compound & space group & theory & result \\
\hline
Ca2PdZn5 & Cmcm & r2SCAN & mean Bader basin volume V_Bader of Ca 14.2 Å3; mean Bader basin volume V_Bader of Pd 30.1 Å3; mean Bader basin volume V_Bader of Zn 19.1 Å3 \\
C8H6O5Zn & C2/c & r2SCAN+rVV10 & Zn 3d PDOS per atom integrated over occupied states 9.9; mean energy of the filled zinc 3d states measured from the valence band edge -4.19 eV; H 1s PDOS per atom integrated over occupied states 0.6; mean energy of the filled hydrogen 1s states measured from the valence band edge -5.69 eV; C 2p PDOS per atom integrated over occupied states 2.6; mean energy of the filled carbon 2p states measured from the valence band edge -4.48 eV \\